DFT results

Task: estimate the optB86b-vdW result for a bilayer of GaSe-type GaInS2 (S-Ga-In-S from the bottom) in AbbA AccA stacking (sites lettered from the bottom, anions in capitals) (remark: not checked against measurements).
Answer: energy relative to AbbA BaaB stacking 72.33 meV per unit cell, interlayer spacing between the facing atomic planes 3.679 Å and electrostatic potential step (vacuum above minus below) -642.1 mV